HfZr<sub>2</sub>N (No. 5) was studied in PBEsol, where its bulk modulus equals 149 GPa.